Simulation summary

MnBiBa2S5 [Cmc21] | r²SCAN+rVV10 | bulk elastic modulus: 45 GPa
CaTiPt2Al [I-4m2] | DFT (r2SCAN) | imaginary part of the interband dielectric function at 0.5 eV: 68 | imaginary part of the interband dielectric function at 0.75 eV: 24 | imaginary part of the interband dielectric function at 1 eV: 19 | imaginary part of the interband dielectric function at 1.25 eV: 29 | imaginary part of the interband dielectric function at 1.5 eV: 16 | imaginary part of the interband dielectric function at 2 eV: 17
AuAg2La6 [P-3m1] | DFT (r2SCAN) | unscreened plasma energy of the conduction electrons: 3.18 eV | lowest of the three principal unscreened plasma energies: 3.02 eV | lowest plasmon energy: 10.00 eV | plasmonic FOM (−Re ε/Im ε) at 633 nm: 0.61 | percentage of solar radiation absorbed by an opaque slab: 34 % | VLT (10 nm film): 27 %
SnNbTi2 [Cmcm] | DFT (r2SCAN) | minimum titanium–niobium bond distance d_min: 2.76 Å | minimum titanium–tin bond distance d_min: 2.82 Å